r2SCAN+rVV10 predicts that the band of the antisymmetric deformation of CH3 bonded to N (8 modes per cell) at the reacting site after the step O-Mo(NMe2)3* → O-MoH(NMe2)2* + MeN=CH2 (earlier: Mo(NMe2)4 binds at O-H and loses NMe2 as HNMe2) on alpha-cristobalite SiO2 (101) surface carrying 4.9 × 10¹⁴ single silanols/cm² (1.6 nm² cell) (remark: such values missed their lab check in r2SCAN+rVV10; the product may have lower forms) has a harmonic vibrational frequency of the band's lowest mode of 1431 1/cm, a harmonic vibrational frequency of the band's highest mode of 1501 1/cm, a harmonic vibrational wavenumber for light polarised along the surface normal of 1481 1/cm and a ν̃_harm for in-plane polarised light of 1460 1/cm.

ωB97M(2) with measured sublimation enthalpies and rev-vdW-DF2's formation energy of the solid predicts that the reaction 1/2 [Cu(Me-amd)]2(g) + 2 [AlH(CH3)2]2(g) → CuAl(s) + Al(Me-amd)(CH3)2(g) + 2 Al(CH3)3(g) + 2 H2(g) (Me-amd: N,N'-dimethylacetamidinate) (remark: the same calculation in ωB97M-V missed its lab check) has a reaction enthalpy at 298 K of -0.85 eV.

PBEsol ΔSCF on r2SCAN+rVV10 geometries predicts that a Cl atom (in Cl4W; bonded to W, and to 2 Ru of the surface; Cl-W 2.57 Å, Cl-surface Ru 2.51 to 2.62 Å) of reacted WCl6 (split into Cl4W (on O and Ru) and 2 × Cl (on Ru)) on Ru(0001)-(2×2) with 0.25 ML of O in hcp sites (coverage 0.99 per nm²) (remark: not checked against measurements; other products may be lower) has a Cl 2p3/2 binding energy shift relative to Cl bonded to W in gas-phase WCl6 (work function of the adsorbate-free surface added) of -1.33 eV.

RPBE//rev-vdW-DF2 predicts that atomic C adsorbed on Ir(211) precovered with 3.7 CHC per nm² (1.09 nm² cell) (remark: the same calculation in rev-vdW-DF2 missed its lab check on clean surfaces; the search may have missed a lower arrangement of the layer) has a formation energy ΔEf with respect to gaseous CH4 and H2 of 2.05 eV and a ΔΔE_ads vs. clean surface (positive = weaker binding) of 0.47 eV.

hybrid DFT (HSE06) predicts that Zn_Ga-Vac_N in GaN (charge +1, spin 1/2, about Cs symmetry) (remark: this charge is never the stable one) has a total gallium spin population of 0.58 electrons, a total nitrogen spin population of 0.34 electrons and a total zinc spin population of 0.09 electrons.

DFT-PBEsol predicts that the band of the symmetric C-H stretch of CH3 bonded to Si (2 modes per cell) at the reacting site before the step O-H* + O-SiMe2(NMe2)* → (O)2SiMe2* + HNMe2 (earlier: SiMe2(NMe2)2 binds at O-H and loses NMe2 as HNMe2) on hydroxyl-covered (0001) face of alpha-Al2O3 with 15.3 bridged OH groups/nm² (1.4 nm² cell) (remark: not checked against measurements; rough, from few k-points) has an infrared intensity per cell, sum of the two in-plane polarizations of 11 km/mol.

DFT-PBEsol gives diffusion of the pair of substitutional Cl and a vacancy on N sites in bulk rock-salt TiN (remark: not checked against measurements) an energy barrier for migration of 3.47 eV.

PBEsol + non-self-consistent spin-orbit coupling on rescaled r2SCAN geometries predicts that a free-standing 1.1 nm thick (111) film of OsSi (Pm-3m) (13 atomic layers, both faces Si-terminated, 300 K, current along [1-21]) (remark: not checked against measurements) has a conductance per unit width in the ballistic limit (Fermi energy shifted by -0.2 eV) of 8.93 G₀/nm, a conductance per unit width in the ballistic limit (Fermi energy shifted by -0.1 eV) of 9.16 G₀/nm, a conductance per unit width in the ballistic limit (Fermi energy shifted by +0.1 eV) of 6.36 G₀/nm and a conductance per unit width in the ballistic limit (Fermi energy shifted by +0.2 eV) of 5.69 G₀/nm.

optB88-vdW//rev-vdW-DF2 gives Mo(cyclo[C(CH2)CHCHCHCHCH])(PhMe) adsorbed on Mo(110) precovered with 9.1 O per nm² (1.75 nm² cell) (remark: the same calculation in rev-vdW-DF2 missed its lab check on clean surfaces) a formation energy referenced to solid Mo and gas-phase CH4 and H2 of 12.53 eV.

optB88-vdW//rev-vdW-DF2 predicts that the reaction Ni(iPr-dad)2* → Ni(CH3CH(CH3)NCHCHNC(CH3)CH3)(iPr-dad)* + H* on Ni/Si-terminated NiSi(111) precovered with 0.6 iPr-dad per nm² (1.54 nm² cell, iPr-dad: 1,4-diisopropyl-1,4-diazabutadiene) (remark: the same calculation in rev-vdW-DF2 missed its lab check on clean surfaces' barriers; any barrier to entering the layer is left out) has an Ea,app (from the gas-phase reactant) of -0.56 eV.

DFT-PBEsol gives WC (P-6m2) (WC-type structure, in shear on (10-10) along [0001], other stresses relaxed) (remark: the same calculation in r2SCAN missed its lab check) an ideal shear strength (first maximum of the true stress) of 34.9 GPa.

hybrid DFT (HSE06) predicts that interstitial O near the interface of ZrO2/SiO2 on Si(001) (4.7 Å into the amorphous ZrO2 from interface 3, the second interface of SiO2 with ZrO2, bonded to 1 Si + 2 Zr at charge -2) (remark: one site in one model; the defect moves or rebonds away from this site) has a net spin moment of the cell at charge -2 of 0.00 μ_B, a shortest bond length of the O atom, to Si, charge state -2 of 1.615 Å and an IAO partial charge on O (charge state -2) of -0.87 e.

r2SCAN on r2SCAN+rVV10 geometries predicts that the reaction Hf-O + NH3 → Hf-NH2 + H-O of one molecule with one Hf-O bond in a-Hf2Si2O5N2 (at one 2.33 Å bond picked as typical, with the attacked Hf bonded to 5 O and 2 N, and the leaving O to 1 Si and 2 Hf at angles of 87° and 108° to the bond) (remark: barely checked against measurements; a learned potential made the glass; other bonds change too; probably about 0.2 eV too low, to judge by coupled cluster on molecules; the search is unsure in glasses with a metal; the attacked bond doesn't fully break) has a transition-state energy relative to the gas-phase molecule and pristine glass of 1.89 eV.

r2SCAN+rVV10 gives a Sn atom (bonded to 3 Co of the surface) of reacted SnCl4 (split into Sn (on Co) and 4 × Cl (on Co)) on bare Co(0001) (coverage 1.19 per nm²) (remark: other products may be lower) a shortest Sn(adsorbate)–Co(surface) bond length of 2.53 Å, a longest Sn–Co(surf) bond length of 2.78 Å and a height along the surface normal, measured from the adsorbate-free slab's topmost heavy atom of 2.2 Å.

DFT-PBEsol gives the band of the antisymmetric Si-H stretch of SiH3 bonded to Ge (one mode per cell) at the reacting site after the step Si2H6(g) → SiH3* + SiH3* (at two bonded surface atoms (bare Si and bare Ge)) on otherwise hydrogen-terminated Si(110) surface (1.3 nm² cell) (remark: the product may have lower forms) an average length of the bonds undergoing the stretching vibration of 1.501 Å.

DD-PBE0 on HSE06 geometries predicts that Bi_Ge-P_Ge in Ge (at the measured lattice, charge +1, spin 1/2, about Cs symmetry, nucleus: Ge with 4 Ge at 2.44 to 2.45 Å, 5.95 Å from the atom with the most spin, mean of 2 alike) (remark: this charge is never the stable one) has an atomic spin population (Voronoi partitioning) of 0.011 electrons.